Calculated properties

Crystal	Symmetry	System	Theory	Remark	Result
Na2NbVS4	P-6m2	-	r2SCAN	-	formation energy -1.35 eV atom⁻¹
CePd2In	Fm-3m	-	AM05	-	magnetic moment per atom 0.11 μB per atom
Cs2 Cu1 F6 Rh1	Fm-3m, cubic	-	HLE17	doubtful	mh* (harmonic average over directions) 2.540 m₀
Mo1 O4 Pd1	P2/c, monoclinic	-	r2SCAN	-	V/N 11.5 Å³/atom
Al1 Pd2 Pt1	P4/mmm, tetragonal	-	r2SCAN	-	D_calc 12.37 g/cm^3; mean distance to the closest neighbouring atom 2.729 Å; a 3.860 Å; cell length c 3.919 Å; mean distance between the aluminum site and the 12 closest atoms 2.743 Å
Mn4FePtCo4	P4mm	-	HISS	-	magnetic moment per atom 2.71 μB per atom
Au1 I3 Zn1	C2/m, monoclinic	constrained to the InZnI3 lattice	rev-vdW-DF2	doubtful: a control may not isolate what it is meant to, or may not be quite as described	onset of the high-absorption region (α ≥ 10/μm) 2.464 eV; optical reflectance for 589 nm light 21.73 %; index of refraction n for 589 nm light 2.746; k (589 nm) 0.018; index of refraction n for 193 nm light 2.011; k (193 nm) 1.524
Ir1 Rh1 Sr2 Zn4	Amm2, orthorhombic	-	PBEsol	-	formation energy -0.30 eV atom⁻¹
Cu1 Mg1 Sb1	P6_3/mmc, hexagonal	-	vdW-DF-cx	without LO-TO splitting	highest optical phonon frequency at Γ 255 cm⁻¹
Cd1 Hg1 Se1 Te1	Pmn2_1, orthorhombic	-	Stillinger-Weber (force field)	-	modulus of rigidity (Hill average) 20.52 GPa; Young's modulus E in the Hill approximation 53.76 GPa; Voigt-Reuss-Hill Poisson ratio ν_VRH 0.310; polycrystalline longitudinal elastic wave velocity vl 3.254 km/s; polycrystalline shear wave velocity 1.707 km/s; Debye temperature from elastic constants 181.7 K
Cs3O4F	I4/mmm	-	r2SCAN	-	V/N 24.3 Å³/atom
Cl2 Pb1 S1 Sr1	P2/m, monoclinic	constrained to the SrCaSCl2 lattice	r2SCAN+rVV10	-	average electron effective mass 0.53 m₀